hcp Zn [P63/mmc], (10-10) surface, 6.8 Å film by LDA (VWN) (remark: doubtful) → density of states within about 0.4 eV of the Fermi energy 0.321 states/eV per atom
ordered Hf0.5Ti0.5Si2 [No. 2], neutral point defect O_{i}, 36-atom cell by PBE → density of states within about 0.4 eV of the Fermi energy 0.291 states/eV per atom